Relaxed structures from a DFT study of the aqueous equilibrium [Co(C2O4)(H2O)4]⁺ + C2O4²⁻ ⇌ [Co(C2O4)2(H2O)2]⁻ + 2 H2O; ligand, in any protonation state: oxalate

They can include metastable forms and fragments. Learned potentials proposed many of the starting structures.

A dissolved species (4 C, 1 Co, 4 H and 10 O atoms, charge -1, singlet), relaxed in B3LYP-D4 in a continuum of water:
19
pbc="F F F"
Co 0.199 0.237 -0.03
O -1.364 -0.494 -0.775
C -2.43 -0.243 -0.085
O -3.555 -0.632 -0.37
C -2.164 0.632 1.174
O -0.926 0.973 1.308
O -3.073 0.951 1.931
O 0.484 -1.329 0.969
C 1.227 -2.196 0.36
O 1.545 -3.288 0.814
C 1.707 -1.728 -1.045
O 1.286 -0.552 -1.367
O 2.418 -2.441 -1.743
O 0.016 1.857 -1.115
O 1.803 1.011 0.796
H -0.262 1.652 -2.025
H -0.663 2.461 -0.764
H 2.144 1.765 0.283
H 1.61 1.365 1.683

A dissolved species (4 C, 1 Co, 4 H and 10 O atoms, charge -1, singlet), relaxed in B3LYP-D4 in a continuum of water:
19
pbc="F F F"
Co -0.287 0.107 0.042
O 0.683 1.571 0.759
C 1.799 1.789 0.146
O 2.611 2.658 0.44
C 2.04 0.83 -1.056
O 1.088 -0.027 -1.233
O 3.043 0.916 -1.753
O -1.198 -1.386 -0.688
C -0.838 -2.506 -0.157
O -1.275 -3.609 -0.465
C 0.238 -2.345 0.957
O 0.594 -1.119 1.161
O 0.679 -3.313 1.564
O -1.307 1.314 -1.115
O -1.693 0.284 1.401
H -1.439 0.911 2.1
H -1.246 1.058 -2.052
H -2.516 0.639 1.02
H -0.978 2.229 -1.072

A dissolved species (4 C, 1 Co, 4 H and 10 O atoms, charge -1, singlet), relaxed in B3LYP-D4 in a continuum of water:
19
pbc="F F F"
Co -0.206 0.113 -0.001
O 0.446 -1.425 0.866
C 0.989 -1.175 2.012
O 1.476 -2.017 2.756
C 0.972 0.334 2.394
O 0.404 1.082 1.507
O 1.457 0.729 3.448
O -0.775 -0.882 -1.508
C 0.137 -0.99 -2.417
O 0.009 -1.584 -3.48
C 1.468 -0.273 -2.046
O 1.438 0.312 -0.893
O 2.43 -0.28 -2.803
O -1.937 -0.148 0.885
O -0.842 1.756 -0.866
H -2.279 0.667 1.292
H -2.626 -0.444 0.264
H -0.789 2.522 -0.267
H -1.774 1.702 -1.143

A dissolved species (4 C, 1 Co, 4 H and 10 O atoms, charge -1, singlet), relaxed in B3LYP-D4 in a continuum of water:
19
pbc="F F F"
Co 0.049 -0.166 -0.158
O -0.454 -1.489 1.1
C -1.549 -1.204 1.723
O -2.071 -1.898 2.587
C -2.186 0.142 1.272
O -1.512 0.752 0.353
O -3.232 0.55 1.761
O 0.542 1.192 -1.382
C 1.272 2.114 -0.848
O 1.709 3.098 -1.433
C 1.573 1.869 0.659
O 1.036 0.791 1.127
O 2.263 2.646 1.308
O -0.983 -1.103 -1.538
O 1.673 -1.16 -0.632
H -0.811 -2.061 -1.557
H -0.773 -0.779 -2.432
H 1.81 -1.217 -1.594
H 1.643 -2.079 -0.314

A dissolved species (4 C, 1 Co, 4 H and 10 O atoms, charge -1, quintet), relaxed in B3LYP-D4 in a continuum of water:
19
pbc="F F F"
Co 0.146 0.096 0.224
O -1.39 1.263 0.563
C -1.869 1.929 -0.438
O -2.826 2.688 -0.396
C -1.088 1.673 -1.77
O -0.099 0.869 -1.621
O -1.435 2.221 -2.812
O 1.543 -1.161 -0.332
C 1.18 -2.368 -0.625
O 1.922 -3.265 -0.998
C -0.358 -2.601 -0.453
O -0.975 -1.56 -0.025
O -0.858 -3.691 -0.713
O 1.603 1.543 0.588
O 0.255 -0.347 2.259
H 2.252 1.332 1.281
H 2.121 1.789 -0.197
H -0.525 -0.815 2.602
H 0.401 0.404 2.859

A dissolved species (4 C, 1 Co, 4 H and 10 O atoms, charge -1, quintet), relaxed in B3LYP-D4 in a continuum of water:
19
pbc="F F F"
Co 0.124 0.083 0.241
O -1.433 1.254 0.457
C -1.805 1.951 -0.568
O -2.757 2.718 -0.601
C -0.895 1.726 -1.821
O 0.072 0.912 -1.595
O -1.133 2.303 -2.877
O 1.559 -1.173 -0.208
C 1.219 -2.367 -0.572
O 1.988 -3.262 -0.892
C -0.331 -2.586 -0.568
O -0.979 -1.552 -0.171
O -0.811 -3.661 -0.914
O 1.545 1.507 0.788
O 0.023 -0.406 2.265
H 2.145 1.767 0.069
H 2.113 1.285 1.545
H -0.813 -0.824 2.532
H 0.17 0.322 2.892

A dissolved species with 12 outer waters (4 C, 1 Co, 28 H and 22 O atoms, charge -1, singlet), relaxed in B3LYP-D4 in a continuum of water:
55
pbc="F F F"
Co -0.977 0 -0.487
O -2.591 -0.899 -0.927
C -3.439 -0.92 0.037
O -4.554 -1.439 -0.008
C -2.938 -0.214 1.326
O -1.768 0.301 1.215
O -3.639 -0.179 2.339
O -0.252 -1.657 0.102
C 0.421 -2.273 -0.804
O 0.991 -3.35 -0.644
C 0.46 -1.523 -2.166
O -0.202 -0.421 -2.17
O 1.091 -1.974 -3.121
O -1.745 1.637 -1.145
O 0.662 0.89 0.018
H -1.215 2.044 -1.894
H -1.799 2.334 -0.425
H 1.135 1.352 -0.735
H 0.553 1.554 0.761
O -0.336 2.766 -3.084
H 0.577 2.504 -2.808
H -0.486 2.324 -3.933
O 3.465 -3.994 -1.707
H 2.533 -3.81 -1.452
H 3.455 -4.02 -2.676
O 2.02 1.979 -1.979
H 2.549 1.234 -2.388
H 2.659 2.667 -1.739
O 0.379 2.518 2.08
H 0.321 1.884 2.846
H 1.125 3.106 2.269
O -1.886 3.426 0.817
H -1.087 3.202 1.351
H -1.75 4.34 0.522
O 2.821 -0.557 1.148
H 2.307 -1.105 1.782
H 2.115 -0.054 0.691
O 4.389 -1.467 -0.927
H 3.822 -1.225 -0.155
H 4.118 -2.381 -1.174
O -2.486 0.765 4.649
H -2.925 0.471 3.814
H -2.768 1.685 4.769
O 3.352 -0.085 -3.034
H 3.761 -0.568 -2.267
H 2.644 -0.685 -3.334
O 0.823 -1.762 2.735
H 0.535 -0.936 3.185
H 0.317 -1.783 1.898
O 0.131 0.648 4.004
H -0.82 0.692 4.295
H 0.658 0.781 4.807
O -5.31 -2.609 -2.436
H -6.173 -3.012 -2.262
H -5.045 -2.206 -1.578

A dissolved species with 12 outer waters (4 C, 1 Co, 28 H and 22 O atoms, charge -1, singlet), relaxed in B3LYP-D4 in a continuum of water:
55
pbc="F F F"
Co 0.314 -0.056 0.58
O -1.239 -0.906 -0.115
C -2.328 -0.538 0.468
O -3.46 -0.902 0.163
C -2.085 0.44 1.649
O -0.85 0.7 1.858
O -3.014 0.908 2.313
O 0.628 -1.572 1.684
C 1.328 -2.485 1.115
O 1.628 -3.568 1.618
C 1.809 -2.111 -0.313
O 1.447 -0.928 -0.679
O 2.473 -2.89 -0.99
O -0.069 1.423 -0.588
O 1.81 0.839 1.404
H 0.12 1.289 -1.56
H 0.283 2.318 -0.308
H 2.455 1.272 0.766
H 1.485 1.571 1.994
O 2.849 -2.032 -3.665
H 2.752 -2.403 -2.76
H 3.091 -1.102 -3.49
O 3.605 1.971 -0.178
H 3.449 2.924 -0.259
H 3.428 1.599 -1.079
O 2.948 0.597 -2.437
H 2.486 -0.011 -1.818
H 2.192 1.024 -2.892
O -5.778 0.44 2.134
H -4.805 0.567 2.153
H -6.107 0.977 2.87
O -1.165 -2.817 -2.157
H -1.075 -2.19 -1.41
H -2.139 -2.846 -2.285
O 0.624 3.83 0.268
H 1.458 4.186 -0.073
H 0.79 3.641 1.223
O 0.335 1.135 -3.209
H -0.196 1.726 -3.763
H 0.196 0.211 -3.566
O 0.145 -1.386 -4.102
H -0.351 -1.921 -3.433
H 1.082 -1.676 -4.009
O -3.948 -2.556 -2.046
H -4.325 -1.994 -2.74
H -3.807 -1.952 -1.281
O 0.914 2.953 2.854
H 1.489 3.393 3.498
H 0.012 2.913 3.265
O -1.607 2.839 3.939
H -2.16 2.214 3.421
H -2.081 3.684 3.905
O 0.771 -4.003 4.25
H 1.119 -4.875 4.487
H 1.072 -3.858 3.325
